We ran MACE-MPA-0 (machine-learned potential) on Hf3Mn2Ir (P4/mmm) and found that its bulk elastic modulus is 149 GPa. When Sn-site Bi (Bi_Sn) in Sr₄SnO₆ (R3̄c) (1 out of 4) is calculated with HSE, the energy of substitution is 3.29 eV. When the (110) surface of TiVCrMn (F-43m) (6.2 Å film) is calculated with r²SCAN (remark: doubtful), the surface energy γ is 1.97 J/m². We ran HSE on Zn-site Al (Al_Zn) in ZnGa₂O₄ (Imma) (1 out of 4) and found that its energy of substitution is -2.08 eV. When Ga-site Re (Re_Ga) in Heusler Co₂MnGa (Fm3̄m) (Re doping level: 25%) is calculated with N12, the DOS near EF (about ±0.4 eV) is 0.585 states/eV per atom, the spin polarisation of the electronic states near the Fermi level is 37.45 %, the net spin magnetic moment per cell is 19.84 μ_B and the largest local spin magnetic moment μ_spin is 3.136 μ_B. When CePdAl₃ (100) (I4mm) (slab thickness = 10.6 Å) is calculated with r²SCAN, the vacuum work function is 4.09 eV. When As-site Se (Se_As) in ordered InP₀.₅As₀.₅ (P4/mmm) (1 out of 8) is calculated with r2SCAN+SOC (remark: doubtful: it includes the strain energy of another functional's geometry), the energy of substitution is -1.22 eV. When C substituting for P in BaPt2P (I41/amd) (1 in 8) is calculated with r²SCAN, the energy of substitution is 2.95 eV. When P substituting for S (3-fold site) in CoS2Cl2 (C2/m) (1 in 12) is calculated with vdW-DF2, the net spin magnetic moment per cell is 1 μ_B and the largest local spin magnetic moment μ_spin is 0.250 μ_B. When Mg₂GeSiAs₄ (I4̄) is calculated with MS1, the directionally averaged hole effective mass (harmonic mean) is 0.260 m_e. When vanadium-site Mo (Mo_V) in A15 V₃Ge (Pm3̄n) (Mo doping level: 8.33%) is calculated with GGA-PBEsol, the DOS near EF (about ±0.4 eV) is 1.187 states/eV per atom. When Mn substituting for V (8-fold site) in V5CAs3 (P63/mcm) (1 in 20) is calculated with GGA-PBEsol, the DOS near EF (about ±0.4 eV) is 0.854 states/eV per atom, the spin polarisation of the electronic states near the Fermi level is 1.53 %, the net spin magnetic moment per cell is 3.098 μ_B and the largest local spin magnetic moment μ_spin is 2.224 μ_B. When TiV₂ (I4/mmm) is calculated with GGA-PBEsol, the DOS near EF (about ±0.2 eV) is 1.517 states/eV per atom, the avg. Fermi velocity vF is 2.747 10⁵ m/s, the polycrystalline shear modulus in the Voigt-Reuss-Hill approximation is 38.41 GPa, the Young's modulus (Voigt–Reuss–Hill average) is 106.6 GPa, the elastic stiffness coefficient c11 is 254.0 GPa and the elastic stiffness coefficient c12 is 100.1 GPa. We ran vdW-DF2 on anticotunnite Mg₂Si (010) (slab thickness = 4.2 Å) and found that its vacuum work function is 3.57 eV. When neutral interstitial C (Cᵢ) in AcCN₂F (P2₁/m) (40-atom supercell) is calculated with r2SCAN+rVV10, the theoretical E_LUMO − E_HOMO is 1.000 eV. When YPdAl₅ (P4/mmm) is calculated with HSE, the DOS near EF (about ±0.4 eV) is 0.256 states/eV per atom.